DFT results

## Si-N bond breaking by HF(aq) in SiCN modeled as a Si(NH<sub>2</sub>)<sub>3</sub>-NHSi(CH<sub>3</sub>)<sub>3</sub> cluster, associative pathway, 3 additional explicit waters, etchant concentration 1 mol/L
LC-ωPBE-D3(BJ)/SMD//B3LYP-D4 results
remark: this method missed its lab check; in ωB97M-V/SMD it lies below a neighboring minimum, so is no barrier from that side
free energy of the hydrogen-transfer transition state TS2 with respect to the isolated reactants at 25 °C: -21.5 kJ/mol

## O-loss channel forming SiI<sub>2</sub>⁻ in DEA to gaseous SiOI<sub>2</sub>
B2GP-PLYP-D3(BJ)//ωB97X-D3(BJ) results
remark: not checked against measurements
thermodynamic threshold energy at 0 K: 3.77 eV

## (132)-oriented cubic Ir surface (Fm-3m, no. 225), unreconstructed (111) vicinal
r2SCAN+rVV10 on rescaled PBEsol geometries results
remark: not checked against measurements
vacuum work function: 5.16 eV
measured: Ir (fcc, Fm-3m): work function 5.3 eV (polycrystal)

## adsorbed HI + adsorbed O → adsorbed OH + adsorbed I over Rh(111)
rev-vdW-DF2 results
remark: not checked against measurements
reaction energy relative to isolated adsorbed species, without coadsorbate interactions: -1.74 eV